NaAlTe2 [I4/mcm, no. 140] by HSE → calculated direct gap E_g^dir 2.06 eV, calculated fundamental gap including spin–orbit effects 1.97 eV
CdAlSbTe [R3m] by HSE → calculated direct gap E_g^dir 1.75 eV
Ba2Cu2HfSe5 [C2/m, no. 12] by HSE → calculated direct gap E_g^dir 1.06 eV
In5As3Se3 [Pmm2, no. 25] by HSE → calculated direct gap E_g^dir 0.86 eV, calculated density 5.24 g/cm3, energy relative to the most stable decomposition products 10 meV atom⁻¹
Na5YO4 [Pbca, no. 61] by HSEsol → calculated direct gap E_g^dir 3.88 eV, calculated density 2.88 g/cm3, energy relative to the most stable decomposition products 60 meV atom⁻¹
ZrNI (zirconium nitride iodide) [R-3m, no. 166] by HSE → calculated direct gap E_g^dir 2.74 eV
wurtz-stannite Li2CdGeO4 by HSE → calculated direct gap E_g^dir 4.36 eV, calculated fundamental gap including spin–orbit effects 4.19 eV
SrYAl3O7 [Cmm2, no. 35] by HSE → calculated direct gap E_g^dir 6.18 eV